PbLa2S4 [I-42d] was studied in evGW0 from r2SCAN, where its minimum direct band gap (evGW0) equals 4.03 eV.

ZrTiN [Pmn21, No. 31] was studied in r2SCAN, where its volumetric mass density equals 5.97 g/cc, its atomization energy per atom equals 6.41 eV per atom and its DOS at the Fermi level equals 0.468 per eV per atom.

Within r2SCAN, Ca3Zn2 [P4/mbm, No. 127] is found to have a net magnetization of 0.00 μB/atom.

PbAlO(BO3) [Pnma, No. 62] was studied in Slack's formula on r2SCAN's elastic constants, where its lattice thermal conductivity at 300 K from the Slack model equals 3.8 W/m·K.

Y2(CO3)2(SO4) [C2, No. 5] was studied in G0W0 from r2SCAN (with r2SCAN's spin-orbit coupling added), where its theoretical lowest direct energy gap at the G0W0 level including spin–orbit interaction equals 8.91 eV and its theoretical G0W0+SOC direct–fundamental gap difference equals 0.00 eV.

Within G0W0 from r2SCAN, Ba2NiTiO5 [P4/mmm, No. 123] (start: r²SCAN) is found to have a smallest vertical quasi-particle gap at the G₀W₀ level with an r²SCAN reference of 2.05 eV and a difference between the direct and fundamental band gaps (G0W0 from r2SCAN) of 0.00 eV.

Within r2SCAN, for the best-conducting or the mean polarisation, SrCuGe [P63/mmc, No. 194] (remark: above a zero of ε1 at 0.94 eV that is too damped to count) is found to have an energy of the lowest-lying plasmon mode for the most conducting or the mean polarization of 3.16 eV.

Within r2SCAN, Ni3CdSnS2 [R-3m, No. 166] is found to have a volumetric mass density of 7.00 g/cc, a ΔE vs. competing phases of 34 meV per atom, an atomization energy per atom of 3.89 eV per atom and a DOS at the Fermi level of 0.41 per eV per atom.